adsorbate-free Ir(111), surface Ir atom (bonded to H and 9 Ir; level with the adsorbate-free surface's top heavy atom; one of 2 alike) beside reacted SiH2Cl2 (split into Cl2Si (on Ir) and 2 × H (on Ir)), coverage 0.98 per nm²; PBEsol ΔSCF on r2SCAN+rVV10 geometries (remark: its lab check passed, but had no case like this; other products may be lower); Ir 4f7/2 core-electron binding energy (CEBE) from E_F on a scale anchored to one measured line: 60.38 eV; Ir 4f7/2 binding energy shift relative to the substrate peak: -0.43 eV